When trigonal ordered LaAuSb$_{0.5}$P$_{0.5}$ (P3m1) is calculated with PET-OMat-S (machine-learned potential), the C44 is 39.46 GPa, the ν$_{VRH}$ is 0.298, the longitudinal sound speed in the polycrystalline material is 3.664 km/s, the aggregate shear-wave velocity V$_{S}$ is 1.964 km/s and the Debye temperature Θ$_{D}$ from the average sound velocity is 222.9 K. We ran DFT (PBEsol) on TiIrCdAl (F-43m) and found that its C44 is 81.73 GPa and its ν$_{VRH}$ is 0.412. When rhombohedral Pb$_{3}$CdS$_{2}$Se$_{2}$ (R3m) is calculated with PET-OMat-S (machine-learned potential), the C44 is 23.82 GPa, the ν$_{VRH}$ is 0.340, the longitudinal sound speed in the polycrystalline material is 3.183 km/s, the aggregate shear-wave velocity V$_{S}$ is 1.569 km/s and the Debye temperature Θ$_{D}$ from the average sound velocity is 175.2 K. We ran SevenNet-0 (machine-learned potential) on rhombohedral V$_{2}$CSn (R$\bar{3}$m) and found that its C44 is 47.62 GPa, its ν$_{VRH}$ is 0.378, its longitudinal sound speed in the polycrystalline material is 5.721 km/s, its aggregate shear-wave velocity V$_{S}$ is 2.537 km/s and its Debye temperature Θ$_{D}$ from the average sound velocity is 359.2 K. When tetragonal InHf$_{2}$Ti (P4/mmm) is calculated with PET-MAD-S 1.6 (machine-learned potential), the C44 is 71.55 GPa, the ν$_{VRH}$ is 0.283, the longitudinal sound speed in the polycrystalline material is 3.875 km/s, the aggregate shear-wave velocity V$_{S}$ is 2.131 km/s and the Debye temperature Θ$_{D}$ from the average sound velocity is 257.6 K. We ran DFT (PBEsol) on rhombohedral Al$_{5}$N$_{2}$P$_{3}$ (R3m) and found that its C44 is 43.80 GPa, its ν$_{VRH}$ is 0.294, its Vickers hardness predicted by an empirical model is 7.675 GPa, its longitudinal sound speed in the polycrystalline material is 8.125 km/s, its aggregate shear-wave velocity V$_{S}$ is 4.386 km/s and its Debye temperature Θ$_{D}$ from the average sound velocity is 577.5 K. When cubic Cs$_{2}$AuBr (Fm$\bar{3}$m) is calculated with DFT (PBEsol), the C44 is 9.34 GPa, the ν$_{VRH}$ is 0.240, the longitudinal sound speed in the polycrystalline material is 2.145 km/s, the aggregate shear-wave velocity V$_{S}$ is 1.255 km/s and the Debye temperature Θ$_{D}$ from the average sound velocity is 123.7 K. We ran SevenNet-0 (machine-learned potential) on NaCaInF6 (P3) and found that its C44 is 35.49 GPa, its ν$_{VRH}$ is 0.309, its longitudinal sound speed in the polycrystalline material is 5.419 km/s, its aggregate shear-wave velocity V$_{S}$ is 2.849 km/s and its Debye temperature Θ$_{D}$ from the average sound velocity is 412.4 K.